First-principles data

compound  space group  theory  remark  ΔE$_{mix}$ vs. P$\bar{6}$2m CaHgAs and P$\bar{6}$2m CaHgP [meV atom⁻¹]
Hg$_{3}$Ca$_{3}$AsP$_{2}$  P$\bar{6}$, hexagonal  PET-OMAD-S (machine-learned potential)  doubtful: the cell and its end members may not have kept one structure  1.237